Calculated properties

formula, space group, method, remark, formation energy [eV/atom]
Hf₅ZrVSb₂, Amm2, PBEsol, -, -0.37
YTaN2O, Pmc21, optB86b-vdW, doubtful: it includes the strain energy of another functional's geometry, -2.16
CuTe2Se2, C2/c, mBEEF, doubtful: it includes the strain energy of another functional's geometry, 0.03
Mg₅Zn, P4/mmm, HSE06, doubtful: it includes the strain energy of another functional's geometry, 0.00